Simulation summary

MgSi2O5(001) [Cmcm], 9.6 Å thick layer; HSE; surface energy γ: 0.84 J m⁻²